formula & symmetry & theory & result & measured \\
\hline
NbNi2As3 & P-6m2 & r2SCAN+rVV10 & density ρ 7.96 g cm⁻³; energy relative to the most stable decomposition products 8 meV per atom; cohesive energy E$_c$ 4.77 eV/atom; density of states at the Fermi energy 0.30 per eV per atom & - \\
monoclinic BiNbO$_5$ & P2$_1$/c & r2SCAN+rVV10 & density ρ 6.97 g cm⁻³; energy relative to the most stable decomposition products 165 meV per atom; cohesive energy E$_c$ 5.23 eV/atom & - \\
monoclinic BeCd$_2$Te$_3$ & C2 & r2SCAN+rVV10 & density ρ 5.71 g cm⁻³; energy relative to the most stable decomposition products 21 meV per atom; cohesive energy E$_c$ 2.82 eV/atom & - \\
trigonal Co$_2$NbTe$_6$ & P$\bar{3}$m1 & r2SCAN+rVV10 & density ρ 7.52 g cm⁻³; energy relative to the most stable decomposition products 29 meV per atom; cohesive energy E$_c$ 3.81 eV/atom; density of states at the Fermi energy 0.47 per eV per atom & - \\
orthorhombic LaMoN$_3$ & Pna2$_1$ & r2SCAN & density ρ 7.01 g cm⁻³; energy relative to the most stable decomposition products 8 meV per atom; cohesive energy E$_c$ 5.88 eV/atom & - \\
tetragonal Hf$_2$O$_6$Sn & P4$_2$/mnm & r2SCAN+rVV10 & density ρ 8.54 g cm⁻³; energy relative to the most stable decomposition products 57 meV per atom; cohesive energy E$_c$ 6.94 eV/atom & - \\
orthorhombic AgInS$_2$ & Pnma & r2SCAN & density ρ 5.64 g cm⁻³; energy relative to the most stable decomposition products 42 meV per atom; cohesive energy E$_c$ 3.33 eV/atom & AgInS2 (chalcopyrite, I-42d): density = 5 g/cm³ (low-temperature form) \\
Li2Ti2VN5 & Cc & r2SCAN & density ρ 3.59 g cm⁻³; energy relative to the most stable decomposition products 31 meV per atom; cohesive energy E$_c$ 5.46 eV/atom & - \\